- Sc4PdNi3(10-10) slab in R-3m, rhombohedral, d_slab = 5.2 Å: HSEsol density of states within about 0.2 eV of the Fermi energy 0.499 states/eV per atom
- H2CuFe2As2O10 in P-1, triclinic: vdW-DF-cx (remark: not the ground state) largest single-site spin moment (m_max) 4.009 Bohr magnetons
- Ag4Al3, (100) slab, slab thickness ca. 11 Å, Miller indices {211} in the underlying cubic lattice, Cu substitution at the outermost Ag positions: DFT (LDA) calculated E_gap 0.0 eV
- CsC(010) slab in Pnma, orthorhombic, d_slab = 7.4 Å: vdW-DF2 (remark: doubtful: the cells may differ in a second way, such as a distortion that only some of them made, so their differences needn't come from the stated change) calculated E_gap 1.6 eV
- Zr4GaSnC2 in P-6m2, hexagonal: HSE12s density of states within about 0.2 eV of the Fermi energy 0.274 states/eV per atom
- Sr2ScO3F(100) slab in P4/nmm, tetragonal, d_slab = 10.1 Å: DFT (PBEsol) electron affinity χ 1.3 eV
- ordered Sc0.75Ga0.25N(010) slab in C2/m, monoclinic, d_slab = 6.2 Å: DFT (PBEsol) calculated E_gap 1.4 eV
- FeTa2S6 in C2/m, monoclinic: HISS largest single-site spin moment (m_max) 2.141 Bohr magnetons
- W6IrAl in Pm-3, cubic, point defect Sn_{Al}, 1 out of 4: DFT (PBEsol) density of states within about 0.4 eV of the Fermi energy 0.730 states/eV per atom
- TiNi6Ge6(10-11) slab in P6/mmm, hexagonal, d_slab = 11.3 Å: DFT (r2SCAN) (remark: doubtful: it includes the strain energy of another functional's geometry) surface formation energy 1.4 J/m2
- Y2TiIrSi2 in P-4m2: SOGGA magnetic moment per atom 0.1 μ_B/atom
- CeIr2Sn2(100) slab in P4/nmm, tetragonal, d_slab = 8.8 Å: TASK density of states within about 0.2 eV of the Fermi energy 0.917 states/eV per atom, spin polarization P close to the Fermi level 23.34 %, largest single-site spin moment (m_max) 0.474 Bohr magnetons
- Hf3TaN4 in Pmm2: DFT (r2SCAN) density of states within about 0.4 eV of the Fermi energy 0.310 states/eV per atom
- Pd5Sn in C2/m, (100) surface, 12.4 Å film: HSE12 density of states within about 0.2 eV of the Fermi energy 0.297 states/eV per atom
- ZrP2O7(001) slab in Pnnm, orthorhombic, d_slab = 5.4 Å: DFT (LDA) electron affinity χ 5.3 eV
- SiGe in Pmm2, Co substituting for Si (site 3 of 5), 1 in 16: hybrid DFT (HSE06) (remark: doubtful: it includes the strain energy of another functional's geometry) substitution energy E_sub 2.2 eV